DFT results

Q: What does DFT (PBEsol) give for Mn2Sb in P4/nmm (remark: not the ground state)?
A: The lattice constant a is 3.866 Å, the lattice constant c is 6.239 Å, the density is 8.250 g/cm³, the mean distance to the nearest neighbour is 2.622 Å and the shortest distance between two atoms is 2.607 Å.
In the lab, it shows a = 4.088 Å (tetragonal) and a density of 7 g/cm³.

Task: estimate the DFT (LDA) result for W₂Ta₂S₃Te₅ in P3m1, #156.
Answer: density of states within about 0.4 eV of the Fermi level 0.528 states/eV per atom

Task: estimate the DFT (PBEsol) result for the (001) surface plane of rock-salt InN in Fm-3m, #225 (16.3 Å film) (remark: doubtful).
Answer: density of states within about 0.2 eV of the Fermi level 0.057 states/eV per atom

Q: What does WC give for the (010) surface plane of BaAg₂SnS₄ in I222, #23 (3.6 Å film)?
A: The theoretical band gap is 2.04 eV.
In the lab, bulk BaAg2SnS4 (orthorhombic, I222) shows a band gap of 1.77 eV (single crystal).

Q: What does DFT (LDA) give for NaLiNb₂O₆ in R3, #146?
A: The theoretical band gap is 3.11 eV.

Q: What does DFT (PBEsol) give for Ti₂SiGe in Cmmm, #65?
A: The volume is 14.8 Å³ per atom.

Task: estimate the DFT (r2SCAN) result for B_Ge (4-fold site) in Ge₅SiN₈ in R-3m, #166 (1 in 10).
Answer: theoretical widest gap near the Fermi level 2.680 eV and theoretical gap between filled and empty levels 0.000 eV

Q: What does DFT (PBEsol) give for the (100) surface of GaPb2Sn2 in P2/c (12.2 Å film)?
A: The surface energy is 0.46 J/m².